Computed values

At the transition-state theory on HSE06-D3(BJ)//r2SCAN+rVV10 level, the reaction O-B(OiPr)2* + H2O → O-B(OH)(OiPr)* + iPrOH (co-reactant's ligand exchange; following O-H* + B(OiPr)3 → O-B(OiPr)2* + iPrOH; the grafted B is bonded to one O of the surface) on low-cristobalite SiO₂(101) carrying 4.9 single (Q³) SiOH groups per 100 Å² (1.63 nm² cell) (remark: r2SCAN+rVV10 missed its lab check on barriers; the products lie above the transition state) shows a log10 of the pseudo-first-order rate constant (s⁻¹) for reaction of a free site with the gas at 1 Torr and 100 °C of -1.2, a log10 of the pseudo-first-order rate constant (s⁻¹) for reaction of a free site with the gas at 1 Torr and 200 °C of -0.9, a log10 of the pseudo-first-order rate constant (s⁻¹) for reaction of a free site with the gas at 1 Torr and 300 °C of -0.7, a log10 of the pseudo-first-order rate constant (s⁻¹) for reaction of a free site with the gas at 1 Torr and 400 °C of -0.5, a log10 k for the surface reaction of the adsorbed reactant (k in s⁻¹, 100 °C) of 2.7 and a log10 k for the surface reaction of the adsorbed reactant (k in s⁻¹, 200 °C) of 4.5.